Calculated properties

Compound; Case; Functional; Remark; ΔE_removal at the most favorable site found, with any ligands drawn from the surface [eV]
(2×1) Si(100) with H on every dimer atom, one each, plus 5.1 adsorbed HCl per nm²; removal of one surface atom as SiCl2(g), 1.18 nm² cell; HSE06//r2SCAN+rVV10; "not checked against measurements; a rebuilt layer, which a real surface needn't reach; an upper bound"; 1.52